Computed values

Task: estimate the r2SCAN on HSE06 geometries result for Co substituting for Hf in ordered Hf0.5Zr0.5O2 (No. 7) (polar orthorhombic phase, Hf and Zr in alternate (001) planes, charge -3, spin 1, about C1 symmetry, nucleus: O with 1 Hf at 2.08 Å, 2 Zr at 2.11 to 2.17 Å and 1 Co at 2.35 Å, 2.35 Å from the atom with the most spin).
Answer: ¹⁷O quadrupolar coupling constant CQ 1.17 MHz and atomic spin population (Voronoi partitioning) 0.018 electrons

Task: estimate the r2SCAN on HSE06 geometries result for F on O's site next to Sc on Mg's site in MgO (Fm-3m) (charge +1, spin 1/2, about C2v symmetry, nucleus: O with 5 Mg at 2.04 to 2.13 Å and 1 Sc at 2.20 Å, 2.2 Å from the atom with the most spin, mean of 2 alike).
Answer: ¹⁷O quadrupolar coupling constant CQ -0.50 MHz and atomic spin population (Voronoi partitioning) 0.044 electrons

Task: estimate the r2SCAN on HSE06 geometries result for the Ge–F complex (Ge_Al–F_O) in α-aluminium oxide (No. 167) (charge -1, spin 1/2, about C1 symmetry, nucleus: O with 4 Al at 1.87 to 1.99 Å, 2.86 Å from the atom with the most spin) (remark: this charge is never the stable one).
Answer: ¹⁷O quadrupolar coupling constant CQ 2.18 MHz and atomic spin population (Voronoi partitioning) 0.043 electrons

Q: What does r2SCAN on HSE06 geometries give for Cr substituting for Zr in monoclinic zirconium oxide (charge +1, spin 1/2, about C1 symmetry, nucleus: O with 1 Cr at 1.84 Å and 2 Zr at 2.11 to 2.13 Å, 1.84 Å from the atom with the most spin)?
A: The ¹⁷O quadrupolar coupling constant CQ is -3.57 MHz and the atomic spin population (Voronoi partitioning) is -0.009 electrons.

Q: What does r2SCAN on HSE06 geometries give for Cu substituting for La in hexagonal lanthanum(III) oxide (charge +1, spin 1/2, about C1 symmetry, nucleus: O with 4 La at 2.37 to 2.45 Å, 2.92 Å from the atom with the most spin) (remark: a lower, rearranged state exists)?
A: The ¹⁷O quadrupolar coupling constant CQ is -0.98 MHz and the atomic spin population (Voronoi partitioning) is 0.041 electrons.

Task: estimate the r2SCAN on HSE06 geometries result for the Ti–Li complex (Ti_Ga–Li_Ga) in monoclinic gallia (charge +2, spin 3/2, on the Ga site with 4 O at a mean 1.84 Å and the Ga site with 6 O at a mean 2.00 Å, about Cs symmetry, nucleus: O with 3 Ga at 1.86 to 1.99 Å, 4.9 Å from the atom with the most spin, mean of 2 alike) (remark: the ground state is unsure).
Answer: ¹⁷O quadrupolar coupling constant CQ 2.47 MHz and atomic spin population (Voronoi partitioning) 0.175 electrons

Task: estimate the DD-PBE0 on HSE06 geometries result for vanadium substituting for Hf in HfSiO4 (hafnium orthosilicate) (No. 141) (charge -2, spin 3/2, about C2v symmetry, nucleus: O with 1 Si at 1.60 Å, 1 V at 2.12 Å and 1 Hf at 2.16 Å, 2.12 Å from the atom with the most spin, mean of 2 alike) (remark: the sign means little, as η is near 1).
Answer: ¹⁷O quadrupolar coupling constant CQ -2.63 MHz

Task: estimate the PBEsol on HSE06 geometries result for the Ta–Mg complex (Ta_Hf–Mg_Hf) in monoclinic hafnium dioxide (charge -2, spin 1/2, about C1 symmetry, nucleus: O with 3 Hf at 2.11 to 2.26 Å and 1 Ta at 2.21 Å, 2.21 Å from the atom with the most spin) (remark: the sign means little, as η is near 1).
Answer: ¹⁷O quadrupolar coupling constant CQ 0.92 MHz

Task: estimate the r2SCAN on HSE06 geometries result for the Zn–F complex (Zn_Sn–F_O) in tetragonal rutile stannic oxide (charge 0, spin 1/2, about Cs symmetry, nucleus: O with 2 Sn at 2.14 to 2.16 Å and 1 Zn at 2.30 Å, with the most spin).
Answer: ¹⁷O quadrupolar coupling constant CQ -11.5 MHz and atomic spin population (Voronoi partitioning) 0.803 electrons

Task: estimate the PBEsol on HSE06 geometries result for Ca on Y's site next to F on O's site in cubic Y2O3 (Ia-3) (charge -1, spin 1/2, on the Y site with 6 O at a mean 2.28 Å, about C1 symmetry, nucleus: O with 4 Y at 2.21 to 2.28 Å, 2.25 Å from the atom with the most spin) (remark: the sign means little, as η is near 1).
Answer: ¹⁷O quadrupolar coupling constant CQ 0.79 MHz

Q: What does r2SCAN on HSE06 geometries give for the K–C complex (K_i–C_Si) in α-quartz silicon dioxide (charge 0, spin 1/2, about C1 symmetry, nucleus: O with 1 C at 1.37 Å, 1 Si at 1.64 Å and 1 K at 2.48 Å, 1.37 Å from the atom with the most spin)?
A: The ¹⁷O quadrupolar coupling constant CQ is -9.10 MHz and the atomic spin population (Voronoi partitioning) is 0.085 electrons.

Q: What does r2SCAN on HSE06 geometries give for the Zn–Hf complex (Zn_In–Hf_In) in bixbyite indium sesquioxide (No. 206) (charge +1, spin 1/2, on the In site with 6 O at a mean 2.19 Å and the In site with 6 O at a mean 2.19 Å, about C1 symmetry, nucleus: O with 1 Zn at 2.08 Å and 3 In at 2.24 to 2.43 Å, with the most spin) (remark: a lower, rearranged state exists)?
A: The ¹⁷O quadrupolar coupling constant CQ is -7.51 MHz and the atomic spin population (Voronoi partitioning) is 0.414 electrons.

Task: estimate the r2SCAN on HSE06 geometries result for the Y–N complex (Y_Ge–N_O) in alpha-quartz germanium oxide (charge +1, spin 1/2, about C1 symmetry, nucleus: O with 1 N at 1.33 Å and 1 Ge at 1.84 Å, 1.33 Å from the atom with the most spin) (remark: a lower, rearranged state exists).
Answer: ¹⁷O quadrupolar coupling constant CQ -11.4 MHz and atomic spin population (Voronoi partitioning) 0.270 electrons

Task: estimate the r2SCAN on HSE06 geometries result for Co substituting for Ti in rutile (titania) (charge +1, spin 1, about C1 symmetry, nucleus: O with 3 Ti at 1.94 to 1.98 Å, 2.83 Å from the atom with the most spin) (remark: this charge is never the stable one).
Answer: ¹⁷O quadrupolar coupling constant CQ 1.42 MHz and atomic spin population (Voronoi partitioning) 0.017 electrons

Task: estimate the r2SCAN on HSE06 geometries result for the Sn–Li complex (Sn_Ga–Li_Zn) in InGaZnO4 (IGZO) (No. 10) (Ga and Zn ordered in rows, charge +1, spin 1/2, about C1 symmetry, nucleus: O with 2 Ga at 1.97 to 1.98 Å and 1 Li at 2.14 Å, with the most spin).
Answer: ¹⁷O quadrupolar coupling constant CQ -8.50 MHz and atomic spin population (Voronoi partitioning) 0.636 electrons

Q: What does r2SCAN on HSE06 geometries give for the Si–O complex (Si_Ga–O_P) in GaP (gallium(III) phosphide) (charge -1, spin 1/2, about C1 symmetry, nucleus: O with 1 Si at 1.60 Å and 1 Ga at 1.94 Å, part of the defect, 2.87 Å from the atom with the most spin) (remark: this charge is never the stable one)?
A: The ¹⁷O quadrupolar coupling constant CQ is -6.01 MHz and the atomic spin population (Voronoi partitioning) is 0.033 electrons.